Sc$_2$Ge$_2$Te$_5$ (No. 164), P$\bar{3}$m1-type order, 14% pairs of dissimilar atoms / LAK (remark: doubtful: it includes the strain energy of another functional's geometry) / energy relative to the P-3m1 order with 29% unlike pairs -32.86 meV/atom
Pb$_2$Sc$_2$Se$_5$ (No. 156), P3m1-type order, 43% pairs of dissimilar atoms / PBE (remark: doubtful: it includes the strain energy of another functional's geometry) / energy relative to the P-3m1 order with 29% unlike pairs 29.78 meV/atom
Ge$_2$Au$_2$Te$_5$ (No. 164), P$\bar{3}$m1-type order, 0% pairs of dissimilar atoms / PET-MAD-S 1.6 (machine-learned potential) / energy relative to the P-3m1 order with 29% unlike pairs -0.980 meV/atom